Computed values

1. wurtzite AlN with 16.7% Ca and 16.7% Hf on the cation sublattice, (0001) film at +2% biaxial strain, one quasi-random Al32Ca8Hf8N48 cell, lowest unconstrained path found for polarization reversal in 48 formula units: HSE06 on r²SCAN+rVV10 geometries calculated band gap Eg (at the transition state) 3.2 eV
2. Al-doped antipolar orthorhombic Pbca HfO₂ with 12.5% Al on the cation sites and 3.12% charge-compensating O vacancies on the O sites, clamped to the polar phase's (001) plane at 0% biaxial strain, in its own lowest orientation, one quasi-random Hf28Al4O62 cell: HSE06 on r²SCAN+rVV10 geometries (remark: not checked against measurements) calculated band gap Eg (counting any defect levels) 5.5 eV
3. wurtzite AlN with 8.33% Mg and 8.33% Si on the cation sublattice, (0001) film at -3% biaxial strain, one quasi-random Al40Mg4Si4N48 cell, uniform polarization reversal through the layered hexagonal structure: HSE06 on r²SCAN+rVV10 geometries calculated band gap Eg (at the transition state) 4.7 eV
4. wurtzite Al₀.₆₇Sc₀.₃₃N carrying Si on the cation sublattice at 4.17% site occupancy and C on the anion sublattice at 4.17% site occupancy, stress-free, one quasi-random Al30Sc16Si2C2N46 cell: HSE06 on r²SCAN+rVV10 geometries (remark: this method missed its lab check) calculated band gap Eg (counting any defect levels) 3.3 eV
5. Hf₀.₅Zr₀.₅O₂ + 3.12 at.% Y + 3.12 at.% P (cation basis), orthorhombic Pbca, antipolar, stress-free, one quasi-random Hf15Zr15YPO64 cell: LDA (remark: not checked against measurements) calculated band gap Eg (counting any defect levels) 3.7 eV
6. layered hexagonal (held flat) AlN with Hf on 6.25% of the cation sites and compensating vacancies on 2.08% of the cation sites, clamped to the wurtzite phase's (0001) plane at 0% biaxial strain, one quasi-random Al44Hf3N48 cell: r2SCAN (remark: the same calculation in HSE06 missed its lab check) calculated band gap Eg (counting any defect levels) 3.2 eV
7. bilayer of GaSe-type GaInSe2 (Se-In-Ga-Se from the bottom) on SnSe2 in AbC BccB stacking, sites lettered from the bottom, anions in capitals, strained to a common lattice: HSE06 on r²SCAN+rVV10 geometries (remark: not checked against measurements) calculated band gap Eg 1.3 eV
8. polar orthorhombic (Pca21) Hf0.5Zr0.5O2 with Sr on 3.12% of the cation sites and compensating vacancies on 1.56% of the O sites, (001) film at -2% biaxial strain, one quasi-random Zr16Hf15SrO63 cell, uniform polarization reversal with the polar and spacer layers swapping roles: HSE06 on r²SCAN+rVV10 geometries calculated band gap Eg (at the transition state) 5.4 eV
9. 0°-aligned CdCl₂-on-GaSe heterobilayer in the AbbA CaB registry, sites lettered from the bottom, anions in capitals, strained to a common lattice: r²SCAN+rVV10 (remark: not checked against measurements) calculated band gap Eg 2.2 eV
10. ferroelectric orthorhombic (Pca2_1) ZrO₂ with 3.12% uncompensated oxygen vacancies (per O site), clamped to the polar phase's (001) plane at +2% biaxial strain, in its own lowest orientation, Zr32O62 cell: PBEsol (remark: not checked against measurements) calculated band gap Eg (counting any defect levels) 1.2 eV
11. a 4-layer stack of GaSe in AbbA CaaC AccA CbbC stacking, sites lettered from the bottom, anions in capitals: rev-vdW-DF2 (remark: not checked against measurements) calculated band gap Eg 1.0 eV
12. monoclinic (P21/c) HfO2 with Y on 6.25% of the cation sites and V on 6.25% of the cation sites, stress-free, one quasi-random Hf28Y2V2O64 cell: HSE06 (remark: not checked against measurements) calculated band gap Eg (counting any defect levels) 3.4 eV
13. polar orthorhombic Hf₀.₅Zr₀.₅O₂ (space group Pca2_1) with 6.25% of the cations replaced by Ba and 12.5% by Ta, stress-free, one quasi-random Hf13Zr13Ta4Ba2O64 cell: HSE06 on r²SCAN+rVV10 geometries (remark: not checked against measurements) calculated band gap Eg (counting any defect levels) 4.6 eV
14. wurtzite AlN with 16.7% Mg and 16.7% Si on the cation sublattice, (0001) film at 0% biaxial strain, one quasi-random Al32Mg8Si8N48 cell, uniform polarization reversal through the layered hexagonal structure: HSE06 on r²SCAN+rVV10 geometries calculated band gap Eg (at the transition state) 4.3 eV
15. polar orthorhombic HfO₂ (space group Pca2_1) with 6.25% of the cations replaced by Y and 3.12% by W, stress-free, one quasi-random Hf29Y2WO64 cell, uniform polarization reversal with oxygen crossing the cation planes, through Pbcm: HSE06 on r²SCAN+rVV10 geometries calculated band gap Eg (at the transition state) 3.9 eV
16. polar o-ZrO₂ with 6.25% of the cations replaced by La and 1.56% of the O sites left vacant as compensation, (001) film at 0% biaxial strain, one quasi-random Zr30La2O63 cell, uniform polarization reversal through the tetragonal structure: HSE06 on r²SCAN+rVV10 geometries calculated band gap Eg (at the transition state) 5.0 eV
17. orthorhombic HfO₂ (Pbcn, nonpolar) doped with 6.25 cation% La and 3.12 anion% H, stress-free, one quasi-random Hf30La2O62H2 cell: HSE06 on r²SCAN+rVV10 geometries (remark: not checked against measurements) calculated band gap Eg (counting any defect levels) 6.2 eV
18. polar o-HfO₂ with 3.12% of the cations replaced by Mg and 1.56% of the O sites left vacant as compensation, clamped to the polar phase's (001) plane at +2% biaxial strain, in its own lowest orientation, one quasi-random Hf31MgO63 cell: HSE06 on r²SCAN+rVV10 geometries (remark: not checked against measurements) calculated band gap Eg (counting any defect levels) 5.4 eV
19. polar o-HfO₂ with 3.12% of the cations replaced by Be and 1.56% of the O sites left vacant as compensation, (001) film at -2% biaxial strain, one quasi-random Hf31BeO63 cell, uniform polarization reversal with the polar and spacer layers swapping roles: HSE06 on r²SCAN+rVV10 geometries calculated band gap Eg (at the transition state) 6.0 eV
20. wurtzite Al₀.₇₅Sc₀.₂₅N with 4.17% Ca and 4.17% Hf on the cation sublattice, stress-free, one quasi-random Al32Sc12Hf2Ca2N48 cell: HSE06 on r²SCAN+rVV10 geometries (remark: this method missed its lab check) calculated band gap Eg (counting any defect levels) 4.2 eV
21. monoclinic (P21/c) ZrO2 with Ca on 6.25% of the cation sites and Ta on 12.5% of the cation sites, stress-free, one quasi-random Zr26Ta4Ca2O64 cell: HSE06 (remark: not checked against measurements) calculated band gap Eg (counting any defect levels) 5.1 eV
22. wurtzite AlN with 25% Mg and 12.5% Ta on the cation sublattice, (0001) film at -3% biaxial strain, one quasi-random Al30Mg12Ta6N48 cell: PBEsol (remark: the same calculation in HSE06 missed its lab check) calculated band gap Eg (counting any defect levels) 1.4 eV
23. Sc-doped antipolar orthorhombic Pbca Hf₀.₅Zr₀.₅O₂ with 12.5% Sc on the cation sites and 3.12% charge-compensating O vacancies on the O sites, clamped to the polar phase's (001) plane at +2% biaxial strain, in its own lowest orientation, one quasi-random Hf14Zr14Sc4O62 cell: HSE06 on r²SCAN+rVV10 geometries (remark: not checked against measurements) calculated band gap Eg (counting any defect levels) 5.2 eV
24. wurtzite AlN with 8.33% Zn and 8.33% Hf on the cation sublattice, (0001) film at 0% biaxial strain, one quasi-random Al40Zn4Hf4N48 cell, lowest unconstrained path found for polarization reversal in 48 formula units: HSE06 on r²SCAN+rVV10 geometries calculated band gap Eg (at the transition state) 3.6 eV
25. polar orthorhombic Hf₀.₅Zr₀.₅O₂ (space group Pca2_1) with 3.12% of the cations replaced by Mg and 3.12% by W, stress-free, one quasi-random Hf15Zr15MgWO64 cell, uniform polarization reversal with the polar and spacer layers swapping roles: HSE06 on r²SCAN+rVV10 geometries (remark: another path to the same state is lower) calculated band gap Eg (at the transition state) 4.4 eV
26. α-PbO₂-type TiO₂ supercell of 12 formula units with 4 Ti replaced by Zn and another 8 by Sb, lowest arrangement found, stress-free, space group P-1: HSE06 on r²SCAN+rVV10 geometries (remark: not checked against measurements; the α-PbO2-type cell's phonons weren't tested) calculated band gap Eg 2.4 eV
27. monoclinic (P21/c) Hf0.5Zr0.5O2 with Ba on 6.25% of the cation sites and W on 6.25% of the cation sites, stress-free, one quasi-random Hf14Zr14Ba2W2O64 cell: r²SCAN+rVV10 (remark: not checked against measurements) calculated band gap Eg (counting any defect levels) 3.0 eV
28. polar orthorhombic HfO₂ (space group Pca2_1) with 9.38% of the cations replaced by La and 9.38% by V, stress-free, one quasi-random Hf26La3V3O64 cell, uniform polarization reversal with the polar and spacer layers swapping roles: HSE06 on r²SCAN+rVV10 geometries (remark: the polar phase is strongly distorted) calculated band gap Eg (at the transition state) 3.6 eV
29. polar orthorhombic (Pca21) Hf0.5Zr0.5O2 with Ga on 12.5% of the cation sites and compensating vacancies on 3.12% of the O sites, (001) film at -2% biaxial strain, one quasi-random Hf14Zr14Ga4O62 cell, uniform polarization reversal with the polar and spacer layers swapping roles: HSE06 on r²SCAN+rVV10 geometries calculated band gap Eg (at the transition state) 4.8 eV
30. Ge-doped rocksalt Zn₀.₆₇Mg₀.₃₃O with Ge on 4.17% of cation sites and charge-compensating cation vacancies on 4.17%, stress-free, one quasi-random Zn28Mg16Ge2O48 cell: HSE06 on r²SCAN+rVV10 geometries (remark: this method missed its lab check) calculated band gap Eg (counting any defect levels) 3.6 eV
31. antipolar orthorhombic HfO₂ (Pbca) with La substituting 6.25% of cation sites and 1.56% compensating O-site vacancies, dopants ordered plane by plane into adjacent cation planes perpendicular to the polar phase's b axis, stress-free, Hf30La2O63 cell: LDA (remark: not checked against measurements) calculated band gap Eg (counting any defect levels) 3.7 eV
32. Hf₀.₅Zr₀.₅O₂ in the tetragonal P42/nmc phase with 3.12% germanium and 3.12% cerium substitution on the cation sublattice, stress-free, one quasi-random Hf15Zr15GeCeO64 cell: r²SCAN+rVV10 (remark: not checked against measurements) calculated band gap Eg (counting any defect levels) 2.7 eV